Computed values

Within MACE-MPA-0 (machine-learned potential), Ru3Pd2Ge2Si3 in Cmmm is found to have a volume of 14 Å³/atom.